{"formula": "pristine surface of amorphous InGaZnO4", "case": "surface Zn atom (bonded to 3 O, and to C of the adsorbate; 1.7 Å below the adsorbate-free surface's top heavy atom) beside reacted MgCp2 (split into C5H5Mg (on O and Zn) and C5H5 (on In)), 0.86 nm⁻² coverage", "xc": "PBEsol ΔSCF on r2SCAN+rVV10 geometries", "remark": "its lab check passed, but had no case like this; one small patch, and a learned potential made the glass; other products may be lower", "Zn 2p3/2 core-level shift with respect to the substrate line [eV]": 0.37}
{"formula": "clean (10-10) surface of wurtzite ZnO", "case": "surface Zn atom (bonded to 3 O, and to N of the adsorbate; level with the adsorbate-free surface's top heavy atom; Zn-O 1.91 to 2.01 Å, Zn-adsorbate N 2.04 Å) beside the adsorbed product of the step Hf(NMe2)4 → Hf(NMe2)3* + NMe2*, 0.75 nm⁻² coverage", "xc": "HSE06 ΔSCF on r2SCAN+rVV10 geometries", "remark": "its lab check passed, but had no case like this; the product may have lower forms", "Zn 2p3/2 core-level shift with respect to the substrate line [eV]": -0.03}